Simulation summary

| formula | space group | system | method | remark | result |
|---|---|---|---|---|---|
| Pu4Sb3P | Pm-3m | - | DFT-PBEsol | - | volume per atom 27.5 Å^3/atom |
| Na2PbMnBr6 | R3 | S substituting for Br (site 1 of 2), 1 in 18 | PBEsol+DMFT | - | highest long-lived on-site d-electron moment in the paramagnetic (PM) phase 4.872 μ_B; max. d-shell μ_inst 4.885 μ_B |
| LuCuAs2(100) surface | P4/nmm | 3.8 Å film | hybrid DFT (HSE06) | - | ionization energy 4.67 eV |
| IrSb2(010) surface | P21/c | 9.8 Å film | hybrid DFT (HSE06) | doubtful: it includes the strain energy of another functional's geometry | E_surf 1.28 J m-2 |